r2SCAN+rVV10 run on TlBaAsS₄ (P2₁/m) finished: vib. free energy (50 K) = 30 meV per atom, vib. free energy (100 K) = 24 meV per atom, vib. free energy (200 K) = -1 meV per atom, vib. free energy (298 K) = -36 meV per atom, vib. free energy (600 K) = -185 meV per atom, vib. free energy (1000 K) = -443 meV per atom
r2SCAN run on Ag2CdSiSe2S2 (Fmm2) finished: vib. free energy (50 K) = 31 meV per atom, vib. free energy (100 K) = 24 meV per atom, vib. free energy (200 K) = 0.0 meV per atom, vib. free energy (298 K) = -35 meV per atom, vib. free energy (600 K) = -184 meV per atom, vib. free energy (1000 K) = -441 meV per atom
r2SCAN run on MgPd₃O₆ (Cmmm) finished: vib. free energy (50 K) = 74 meV per atom, vib. free energy (100 K) = 73 meV per atom, vib. free energy (200 K) = 66 meV per atom, vib. free energy (298 K) = 53 meV per atom, vib. free energy (600 K) = -23 meV per atom, vib. free energy (1000 K) = -178 meV per atom
r2SCAN+rVV10 run on Sr₃Ca₃TiS₈ (R3̄m) finished: vib. free energy (50 K) = 35 meV per atom, vib. free energy (100 K) = 33 meV per atom, vib. free energy (200 K) = 17 meV per atom, vib. free energy (298 K) = -9 meV per atom, vib. free energy (600 K) = -131 meV per atom, vib. free energy (1000 K) = -352 meV per atom
r2SCAN run on BiGaCr2S6 (P21/m) finished: vib. free energy (50 K) = 42 meV per atom, vib. free energy (100 K) = 39 meV per atom, vib. free energy (200 K) = 24 meV per atom, vib. free energy (298 K) = 0.0 meV per atom, vib. free energy (600 K) = -115 meV per atom, vib. free energy (1000 K) = -326 meV per atom
r2SCAN+U run on Cu₂NiSnO₄ (P2/m) finished: vib. free energy (50 K) = 62 meV per atom, vib. free energy (100 K) = 60 meV per atom, vib. free energy (200 K) = 48 meV per atom, vib. free energy (298 K) = 29 meV per atom, vib. free energy (600 K) = -65 meV per atom, vib. free energy (1000 K) = -247 meV per atom
r2SCAN run on BaTb₂PdO₅ (P4/mbm) finished: vib. free energy (50 K) = 52 meV per atom, vib. free energy (100 K) = 49 meV per atom, vib. free energy (200 K) = 36 meV per atom, vib. free energy (298 K) = 14 meV per atom, vib. free energy (600 K) = -93 meV per atom, vib. free energy (1000 K) = -292 meV per atom
r2SCAN+rVV10 run on Ca3Te2S (P-3m1) finished: vib. free energy (50 K) = 27 meV per atom, vib. free energy (100 K) = 23 meV per atom, vib. free energy (200 K) = 2 meV per atom, vib. free energy (298 K) = -31 meV per atom, vib. free energy (600 K) = -173 meV per atom, vib. free energy (1000 K) = -421 meV per atom